{"formula": "monoclinic La2O2(CO3)", "sg": "C2/c, #15", "xc": "r²SCAN", "1D u_rms(La) at 0 K [Å]": 0.032, "1D u_rms(C) at 0 K [Å]": 0.052, "1D u_rms(O) at 0 K [Å]": 0.063}
{"formula": "rhombohedral LaNi2Si", "sg": "R-3m, #166", "xc": "r²SCAN", "ρ(300 K) [μΩ·cm]": 16.0}